{"compound": "Mg3La3Ir2Au", "space_group": "P-62m", "system": "(10-10) surface, 13.1 Å film", "method": "HISS", "remark": "doubtful: it includes the strain energy of another functional's geometry", "γ_surf [J/m2]": 0.88}
{"compound": "ordered Zr0.6Ti0.4N(010) slab", "space_group": "Immm", "system": "4.4 Å thin film", "method": "HSE06", "remark": "doubtful: it includes the strain energy of another functional's geometry", "γ_surf [J/m2]": 1.49}
{"compound": "Ga2Au8Sc(010) slab", "space_group": "P-1", "system": "9.8 Å thin film", "method": "r2SCAN", "remark": "doubtful: it includes the strain energy of another functional's geometry", "γ_surf [J/m2]": 0.85}
{"compound": "AlCuW(0001) slab", "space_group": "P3_112", "system": "4.2 Å thin film", "method": "PBEsol", "γ_surf [J/m2]": 1.84}
{"compound": "Al5Cu4Ni(101) slab", "space_group": "P4/mmm", "system": "5.8 Å thin film", "method": "PBEsol", "γ_surf [J/m2]": 1.73}
{"compound": "IrGe2(110) slab", "space_group": "Fm-3m", "system": "4.2 Å thin film", "method": "HSE06", "remark": "doubtful: it includes the strain energy of another functional's geometry", "γ_surf [J/m2]": 1.11}
{"compound": "In2Pd4La(101) slab", "space_group": "I4/mmm", "system": "8.7 Å thin film", "method": "optB88-vdW", "remark": "doubtful: it includes the strain energy of another functional's geometry", "γ_surf [J/m2]": 1.14}
{"compound": "LaYO4", "space_group": "Cm", "system": "(010) surface, 5.9 Å film", "method": "PBEsol", "γ_surf [J/m2]": 1.14}
{"compound": "Pd3Pt4(010) slab", "space_group": "Immm", "system": "5.9 Å thin film", "method": "EAM (force field)", "γ_surf [J/m2]": 1.99}
{"compound": "ScHf5C6", "space_group": "C2/m", "system": "(010) surface, 14.7 Å film", "method": "r2SCAN", "γ_surf [J/m2]": 3.70}
{"compound": "Ni4Pd(100) slab", "space_group": "I4/mmm", "system": "8.9 Å thin film", "method": "PBEsol", "γ_surf [J/m2]": 2.41}
{"compound": "AgSc3Mg4(110) slab", "space_group": "P4/mmm", "system": "9.8 Å thin film", "method": "HISS", "remark": "doubtful: it includes the strain energy of another functional's geometry", "γ_surf [J/m2]": 1.09}